Calculated properties

Within WC, AuPt2Zn (P4/mmm) is found to have a density of states within about 0.2 eV of the Fermi level of 0.754 states/eV per atom and a mean Fermi velocity of 4.214 10⁵ m/s. Within PBEsol+SOC, La3GaC (Pm-3m) (on the lattice of Gd3GaC) is found to have a density of states within about 0.2 eV of the Fermi level of 0.732 states/eV per atom. CaAgIn (I4/mmm) was studied in WC, where its density of states within about 0.2 eV of the Fermi level equals 0.404 states/eV per atom. MgCuP (P-62m, No. 189) was studied in DFT-PBEsol, where its density of states within about 0.2 eV of the Fermi level equals 0.035 states/eV per atom, its shear modulus (Hill average) equals 53.42 GPa, its Young's modulus (Hill average) equals 136.9 GPa, its elastic constant C11 equals 188.3 GPa, its elastic constant C12 equals 66.31 GPa and its elastic constant C13 equals 58.35 GPa. Within r²SCAN+D3(BJ), Au3SF2 (Immm, No. 71) (+1.6% uniaxial strain along [100]) is found to have a density of states within about 0.2 eV of the Fermi level of 0.220 states/eV per atom, an energy relative to the unstrained cell of 0.856 meV/atom and a uniaxial stress, positive in tension of 1.084 GPa. Within DFT-HSE06, ZrNi6Al (P4/mmm, No. 123) is found to have a density of states within about 0.2 eV of the Fermi level of 0.458 states/eV per atom, a shear modulus (Hill average) of 81.35 GPa, a Young's modulus (Hill average) of 213.6 GPa, an elastic constant C11 of 251.9 GPa, an elastic constant C12 of 167.1 GPa and an elastic constant C13 of 153.8 GPa. HfTiNb6 (Cmmm, No. 65) was studied in DFT (LDA), where its density of states within about 0.2 eV of the Fermi level equals 1.634 states/eV per atom. Within DFT-PBEsol, InSc (P4/mmm) is found to have a density of states within about 0.2 eV of the Fermi level of 0.994 states/eV per atom, a mean Fermi velocity of 2.872 10⁵ m/s, a shear modulus (Hill average) of 40.10 GPa, a Young's modulus (Hill average) of 101.9 GPa, an elastic constant C11 of 110.2 GPa and an elastic constant C12 of 44.51 GPa.